According to PBEsol, tetragonal MoRh2Ga intermetallic in I4/mmm has a volume of 14 Å^3/atom.
At the PBEsol+D3(BJ)-ATM level, tetragonal strontium copper aluminum nitride SrCuAlN in P4/nmm shows a volume of 16 Å^3/atom.